Ni₃Si [Pm3̄m], W hopping between interstitial positions by r2SCAN meta-GGA (remark: not checked against measurements) → migration energy for three-dimensional diffusion 1.81 eV, transition-state solution energy of W, highest saddle, vs. elemental bulk W 6.94 eV
MgZnSe₂ [P4̄m2], Ptᵢ, an ordered alloy, with the pure elements as reservoirs by HSE06 hybrid DFT (remark: a lower state may be missing; a hybrid suits this metal reservoir poorly; not checked against measurements) → formation energy for EF in the middle of the band gap 1.49 eV, thermodynamically stable charge state at EF = E_VBM + Eg/2 0.00 e, defect formation energy at the valence band maximum (q = +2) 0.28 eV, defect formation energy at the valence band maximum (q = +1) 0.80 eV, defect formation energy at the valence band maximum (q = 0) 1.49 eV
Ge, (S_Ge–Ga_Ge) defect complex, net spin 1 μB at charge 0 and 0 μB at charge -1 by HISS (remark: it has rearranged away from the named sites; one vibration describes it poorly; from an extrapolated curve; such barriers missed their lab check, and real ones can be far lower) → classical barrier to hole trapping by the defect in charge state -1, from configuration-coordinate curves 0.04 eV
CoSi [P2₁3], unsupported 0.62-nm-thick nanosheet with (110) faces, made, 12 atomic layers, both faces Si-terminated and cut 0.58 Å above the next Co/Si layer, with 3.7 Cl atoms/nm² adsorbed in an ordered layer on the top face by RPBE on rescaled r2SCAN geometries (remark: functionals differ widely on its moments) → largest local magnetic moment on any atom 0.46 Bohr magnetons, min. on-site moment μ_min (negative if antiparallel to μ_max) -0.01 Bohr magnetons, Σμ_i over all atoms in the 17-atom cell 1.47 Bohr magnetons
BAs [F-43m], Ge on B's site at the As core of the 30° Shockley partial, Burgers vector 1/6⟨112⟩, line along ⟨110⟩, glide plane (111), core structure: glide set, with its core atoms paired along the line, one defect per 13.5 Å of line by r2SCAN meta-GGA (remark: not checked against measurements; includes the potential of a charged line, which depends on the cell) → ε(+1/-1) − E_VBM,bulk at the core 0.50 eV
the reaction Hf(CH3O)(MeCp)2(CH3)* → Hf(cyclo[C(CH2)CHCHCHCH])(CH3O)(MeCp)(CH3)* + H* on Si-terminated HfSi(210) (axes b < c < a) by RPBE//rev-vdW-DF2 → transition-state energy relative to the gas-phase reactant 1.59 eV
the reaction NH3* + F* → NH2* + HF* on Al/Ru-terminated RuAl(110) by rev-vdW-DF2 (remark: not checked against measurements) → energy change of the surface reaction, each species adsorbed on its own 1.04 eV
amorphous indium-gallium oxide (1:2 In:Ga), O atom (neighbours Ga at 1.81 Å (which has 4 O), Ga at 1.85 Å (4 O), Ga at 1.91 Å (4 O)), defect-free, quenched sample 7, 1 eV broadening, energy scale calibrated to ZnO's measured peak by r2SCAN with half a core hole (remark: not checked against measurements; a learned potential made the glass) → X-ray absorption cross-section σ at O K-edge peak 1 of 2 0.81 Mb, O K-edge absorption cross section at the 2nd of 2 peaks 1.64 Mb